Computed values

Cu + Br system (two neutral atoms in free space), lowest state found, V(r)/(Z_1Z_2e²/4πε_0r) by scalar-relativistic r2SCAN (remark: not checked against measurements) → screening function φ(1.2 Å) 0.00300, screening function φ(1.3 Å) 0.00193, screening function φ(1.4 Å) 0.00116, screening function φ(1.5 Å) 0.000611, screening function φ(1.6 Å) 0.000219, screening function φ(1.8 Å) -0.000247
an isolated pair of neutral Zn and Re atoms, lowest electronic state found, the interaction energy over the bare nuclei's repulsion by scalar-relativistic r2SCAN (remark: not checked against measurements; lacks spin-orbit coupling, which matters here) → screening function φ(1 Å) 0.00503, screening function φ(1.1 Å) 0.00348, screening function φ(1.2 Å) 0.00242, screening function φ(1.3 Å) 0.00170, screening function φ(1.4 Å) 0.00118, screening function φ(1.5 Å) 0.000822
an isolated pair of neutral Li and Ir atoms, lowest electronic state found, the interaction energy over the bare nuclei's repulsion by scalar-relativistic r2SCAN (remark: not checked against measurements) → screening function φ(0.125 Å) 0.359, screening function φ(0.15 Å) 0.306, screening function φ(0.2 Å) 0.225, screening function φ(0.25 Å) 0.172, screening function φ(0.3 Å) 0.135, screening function φ(0.35 Å) 0.108
Au + Hg system (two neutral atoms in free space), lowest state found, V(r)/(Z_1Z_2e²/4πε_0r) by scalar-relativistic r2SCAN (remark: not checked against measurements) → screening function φ(0.45 Å) 0.0407, screening function φ(0.5 Å) 0.0314, screening function φ(0.6 Å) 0.0197, screening function φ(0.7 Å) 0.0130, screening function φ(0.8 Å) 0.00870, screening function φ(0.9 Å) 0.00596